Simulation summary

- SrFe$_4$V$_2$O$_{12}$ (R3m, #160): r²SCAN+U shear modulus 45 GPa, Young's modulus 123 GPa